{"formula": "Cs3CdBr5", "sg": "#140", "case": "fixed Cs3ZnBr5 cell", "xc": "r²SCAN", "electron effective mass m* [m0]": 0.49}
{"formula": "GeTi2O6", "sg": "#21", "case": "fixed GeHf2O6 cell", "xc": "vdW-DF-C09", "calculated lowest direct band-gap energy E_dir [eV]": 3.190}
{"formula": "Cs2Au2Br5I", "sg": "#42", "xc": "GGA-PBE", "harmonic mean of the directional hole effective masses [m0]": 0.187}
{"formula": "SnReS3Te", "sg": "P3m1", "xc": "PBE+D3(BJ)", "cell volume per atom [Å3/atom]": 21.7}
{"formula": "FeNiTe2", "sg": "#164", "case": "-2.4% (11-20) biaxial strain", "xc": "GGA-PBE", "cell volume per atom [Å3/atom]": 18.0}
{"formula": "Pb3SiC2", "sg": "#156", "case": "0.5 GPa", "xc": "r²SCAN", "lattice parameter along the a axis [Å]": 3.335, "c-axis lattice parameter [Å]": 12.72, "mass density [g cm⁻³]": 9.132, "average nearest-neighbor distance [Å]": 2.204, "mean first-shell distance at the Pb site [Å]": 2.590}
{"formula": "GeSi2", "sg": "I-4m2", "case": "+0.5% biaxial strain in the (001) plane", "xc": "GFN1-xTB (tight binding)", "lowest optical phonon frequency at Γ (imaginary shown as negative) [cm^-1]": 83.33}
{"formula": "MoCoSi", "sg": "#189", "case": "[11-20] axis strained uniaxially by -1.5%", "xc": "LDA", "density of electronic states g(E) within roughly 0.2 eV on either side of the Fermi level [states/eV per atom]": 1.186}
{"formula": "VSi", "sg": "#65", "xc": "GGA-PBE", "remark": "without LO-TO splitting", "highest optical phonon frequency at Γ [cm^-1]": 418}
{"formula": "CdI2-type hafnium(IV) selenide", "case": "[11-20] axis strained uniaxially by -1.5%", "xc": "LDA", "lowest optical phonon frequency at Γ (imaginary shown as negative) [cm^-1]": 98.17}
{"formula": "LiLaBi2", "sg": "P4/nmm", "case": "+1.5% uniaxial strain along [110]", "xc": "rSCAN", "remark": "doubtful", "density of electronic states g(E) within roughly 0.2 eV on either side of the Fermi level [states/eV per atom]": 0.261}
{"formula": "α-PbO2-type tin(IV) oxide", "xc": "r²SCAN", "Debye characteristic temperature from elastic data [K]": 527.8, "expt.": "SnO2 (P42/mnm): Debye temperature = 570 K"}
{"formula": "PdIn", "sg": "Pm-3m", "xc": "r²SCAN", "density of electronic states g(E) within roughly 0.2 eV on either side of the Fermi level [states/eV per atom]": 0.316, "average v_F [10⁵ m/s]": 11.45}
{"formula": "MgPbSe2", "sg": "#156", "xc": "vdW-DF2", "remark": "doubtful: the cell is unstable against strain in DFT", "elastic modulus C11 [GPa]": 43.59, "elastic modulus C12 [GPa]": 21.54, "elastic modulus C13 [GPa]": 22.03, "elastic modulus C33 [GPa]": 49.89, "elastic modulus C44 [GPa]": -6.64}
{"formula": "cubic PbTiO3", "sg": "Pm-3m", "xc": "GGA-PBEsol", "ΔE_f [eV per atom]": -2.37, "expt.": "PbTiO3 (tetragonal, P4mm): formation enthalpy = -1145.2 kJ/mol (298 K)"}
{"formula": "Bi2TiAlO6", "sg": "#123", "xc": "r²SCAN", "density of electronic states g(E) within roughly 0.2 eV on either side of the Fermi level [states/eV per atom]": 0.366}